DFT results

Formula  Case  Theory  Remark  Atomic s spin population ρ_s in the PAW sphere [electrons]  Spin-up minus spin-down p occupancy of the atom's PAW sphere [electrons]  d contribution to the atomic spin moment inside the PAW sphere [electrons]
amorphous phase of InGaZnO4 (270 K/ps quench)  Zn atom (neighbours O at 1.94, 2.00, 2.06 and 2.20 Å; nearest metal Zn at 3.11 Å; 2.09 Å from the defect) at an O vacancy (charge +1; the missing O was bonded to 2 In and 2 Zn; nearest metals Zn at 1.8 Å, In at 2.0 Å, Zn at 2.1 Å, In at 2.4 Å and Ga at 3.4 Å)  LAK on r2SCAN geometries  a learned potential made the glass; it may ionize in a larger cell; this form is never the stable one in HSE06  0.013  0.008  0.007